1. SrTa2S6 in P-31m: HSE06 hybrid DFT m_e* 1.00 mₑ
2. SiGeS2Se2 in P21, No. 4: DFT-LDA m_e* 0.80 mₑ
3. PbMgSSe in R3m, No. 160: OFR2 m_e* 0.29 mₑ
4. YAlPAs in R3m, No. 160: DFT (PBEsol) m_e* 1.37 mₑ
5. NaSrRhF6 in P312, No. 149: DFT (PBEsol) (remark: doubtful) m_e* 4.39 mₑ
6. PbAg2S2 in P-3m1: TASK m_e* 0.21 mₑ
7. Na2TlBiI3Br3 in P1: vdW-DF-C09 m_e* 1.06 mₑ
8. MgCdZn2O4 in I-4m2, No. 119: DFT-LDA m_e* 0.21 mₑ
9. In2Al3As3P2 in Imm2, No. 44: DFT (PBEsol) m_e* 0.12 mₑ
10. TaIrCoAl in R3m, No. 160: r2SCAN+rVV10 m_e* 0.30 mₑ
11. GaB3PAs3 in Cm, No. 8: LAK m_e* 0.31 mₑ
12. Cs6AgAu3I2 in I4mm, No. 107: r2SCAN meta-GGA m_e* 0.38 mₑ
13. ScAgS2 in P-3m1, No. 164: BEEF-vdW m_e* 0.66 mₑ
14. TlIn3H4Te4 in P1: HSE06+D3(BJ) m_e* 0.30 mₑ
15. TlSnI3 (thallium tin triiodide) in R-3, No. 148: r2SCAN+rVV10 m_e* 0.55 mₑ
16. HfPb2GeO8 in Cmm2, No. 35: r2SCAN meta-GGA m_e* 0.22 mₑ
17. Al2BP2As in P3m1, No. 156: mBJ (remark: doubtful) m_e* 0.40 mₑ
18. CuMg2As2O8 in P-1: r2SCAN meta-GGA (remark: doubtful: two programs disagree under PBEsol) m_e* 6.92 mₑ
19. Al2In2BiAsSb2 in Fmm2: HSE06 hybrid DFT m_e* 0.05 mₑ
20. CsAgHgSe2 in I-4m2, No. 119: PBEsol+D3(BJ) m_e* 0.08 mₑ
21. Cs2TaOCl5 in I4mm: TM m_e* 1.56 mₑ
22. K2Li2SSe in P4mm, No. 99: WC m_e* 0.30 mₑ
23. Al3As2N in Cmc21, No. 36: DFT-LDA (remark: doubtful) m_e* 0.32 mₑ
24. Zr2N2O in I4/mmm, No. 139: vdW-DF3-opt1 (remark: doubtful) m_e* 0.34 mₑ
25. BaCu2TiTe3Se in P1, No. 1: DFT (PBEsol) (remark: doubtful) m_e* 0.87 mₑ
26. CsInCl2 in C2/c, No. 15: DFT (PBEsol) m_e* 0.70 mₑ
27. Cs2K2TiTe4 in C222, No. 21: DFT (PBEsol) (remark: doubtful) m_e* 5.01 mₑ
28. ScAl2F9 in P-3m1, No. 164: DFT (PBEsol) (remark: doubtful) m_e* 4.79 mₑ
29. InGaAlSb3 in Cc, No. 9: DFT (PBEsol) m_e* 0.02 mₑ
30. ordered SrS0.25Se0.75 in Pmmm, No. 47: rMS-RPBEl (remark: doubtful) m_e* 0.41 mₑ
31. In3BP4 in Amm2: r2SCAN meta-GGA m_e* 0.11 mₑ
32. CsRb2KH4 in P4/mmm: HSE06 hybrid DFT m_e* 0.52 mₑ